{"formula": "zinc-blende gallium arsenide", "case": "W(Ga) center, charge state +1, 2 unpaired electrons", "xc": "r2SCAN meta-GGA", "distance from W to As (the 4 nearest As) [Å]": 2.45, "stretching force constant between W and As (the 4 nearest As) [eV/Å²]": 9.8}
{"formula": "zinc-blende boron arsenide", "case": "W(B) center, q = -1, W displaced from the lattice site on relaxation, similar to a vacancy–interstitial complex", "xc": "DFT (PBEsol)", "remark": "rough, as its electronic state depends on the k-points", "distance from W to As (the 7th nearest As among the neighbors of W and of its starting site) [Å]": 3.98}